Computed values

Task: estimate the r2SCAN+rVV10 result for an uncharged 180° domain wall in a CuInP2S6-type monolayer of CuYP2S6 (started between two rows of mobile ions, two walls per 2 cells) (remark: not checked against measurements; the wall may be at a saddle, and functionals differ widely).
Answer: domain-wall energy per unit length (negative when stripes are favoured) -10.06 meV/Å and max. polar off-centering between DWs divided by the monodomain value 1.06

Q: What does r2SCAN+rVV10 give for an uncharged 180° domain wall in an NbOI2-type monolayer of NbOClBr (Cl above, Br below) (started within a pair of chains, two walls per 4 cells) (remark: not checked against measurements; the wall may be at a saddle, and functionals differ widely)?
A: The domain-wall energy per unit length (negative when stripes are favoured) is 0.93 meV/Å, the maximum-slope wall width between rows is 3.1 angstrom and the max. polar off-centering between DWs divided by the monodomain value is 1.

Task: estimate the r2SCAN+rVV10 result for an uncharged 180-degree domain wall in monolayer SnGeSe2 with the SnS structure (Sn and Se below, Ge and Se above) (started on a row with a lower metal, two walls per 6 cells) (remark: not checked against measurements; the wall may be at a saddle, and functionals differ widely).
Answer: domain-wall energy per unit length (negative when stripes are favoured) 107.06 meV/Å and max. polar off-centering between DWs divided by the monodomain value 0.97